PBEsol gives Fr3Cs3H2Cl4 [#12] (remark: doubtful) a hole mass (harmonic mean over directions) of 6.743 m_e.

TASK gives Cs2SbO3F [#107] a hole mass (harmonic mean over directions) of 1.502 m_e.

HISS predicts that Ca4SiGeO8 [#22] has a hole mass (harmonic mean over directions) of 1.708 m_e, a shear modulus (Hill average) of 49.63 GPa, a Young's modulus (Hill average) of 128.9 GPa, a highest zone-centre vibration of the computed cell of 939.7 cm⁻¹, a Poisson's ratio (Hill average) of 0.299 and a longitudinal speed of sound in a polycrystal of 7.098 km/s.

LDA gives AgAl3As2Se2 [#115] a hole mass (harmonic mean over directions) of 0.319 m_e.

PBEsol gives BaSrScAsO6 [F-43m] (remark: doubtful) a hole mass (harmonic mean over directions) of 1.184 m_e.

PBEsol+SOC gives La2InFeO6 [R-3] (remark: not the ground state; doubtful) a hole mass (harmonic mean over directions) of 1.048 m_e.

LMBJ gives Ca2AgInTe4 [#121] (remark: doubtful) a hole mass (harmonic mean over directions) of 2.197 m_e.

PBEsol predicts that CsRb2Na3As2 [#166] (remark: doubtful: the gap is so narrow that the bands may be inverted) has a hole mass (harmonic mean over directions) of 1.238 m_e.

TASK predicts that K4AuBr2Cl [#10] (remark: doubtful) has a hole mass (harmonic mean over directions) of 2.716 m_e.

PBEsol predicts that Mg4Pb2Se5S [#12] has a hole mass (harmonic mean over directions) of 0.322 m_e, a shear modulus (Hill average) of 34.58 GPa, a Young's modulus (Hill average) of 87.42 GPa, a highest zone-centre vibration of the computed cell of 301.8 cm⁻¹, an energy of mixing from Mg2PbS3 and Mg2PbSe3 in the P-3m1 structure of 2.689 meV/atom and a Poisson's ratio (Hill average) of 0.264.

PBEsol gives Cd2Be2SSe3 [P3m1] a hole mass (harmonic mean over directions) of 0.364 m_e, a shear modulus (Hill average) of 22.93 GPa, a Young's modulus (Hill average) of 61.31 GPa, an elastic constant C11 of 88.42 GPa and an elastic constant C12 of 41.84 GPa.

PBEsol gives Zn2Cd4Te5Se [#8] a hole mass (harmonic mean over directions) of 0.176 m_e, a shear modulus (Hill average) of 16.59 GPa, a Young's modulus (Hill average) of 44.34 GPa, a highest zone-centre vibration of the computed cell of 199.6 cm⁻¹, an energy of mixing from Cd6Te5Se and Zn6Te5Se in the Cm structure of 6.397 meV/atom and a Poisson's ratio (Hill average) of 0.336.

MS-PBEl gives AlPbO3 [#162] (remark: doubtful: the gap is so narrow that the bands may be inverted) a hole mass (harmonic mean over directions) of 0.101 m_e.

vdW-DF3-opt2 predicts that CsAgTe [#187] has a hole mass (harmonic mean over directions) of 0.243 m_e, a shear modulus (Hill average) of 14.44 GPa, a Young's modulus (Hill average) of 36.56 GPa, an elastic constant C11 of 61.11 GPa and an elastic constant C12 of 28.94 GPa.

optPBE-vdW predicts that RbKMgGeO4 [#82] has a hole mass (harmonic mean over directions) of 2.900 m_e, a shear modulus (Hill average) of 21.97 GPa, a Young's modulus (Hill average) of 58.41 GPa, an elastic constant C11 of 119.0 GPa, an elastic constant C12 of 26.74 GPa and an elastic constant C13 of 47.73 GPa.

HSE06 predicts that Na2CdPbS2Se2 [Fmm2] (remark: doubtful) has a hole mass (harmonic mean over directions) of 1.156 m_e.